According to r2SCAN+rVV10, CuInSSe in No. 24 has a net magnetic moment of 0.0 μB per atom.
According to r2SCAN, the (101) surface plane of BaCdRh in No. 62 has a surface energy of 0.5 J/m².
According to r2SCAN+U, Mn5O12V4 in No. 15 has a volume of 11 Å³ per atom.
At the r2SCAN+rVV10 level, Ga2GeSe in No. 115 shows a density of 5.15 g/cm³, an energy above competing phases of 17 meV/atom and a cohesive energy of 3.53 eV/atom.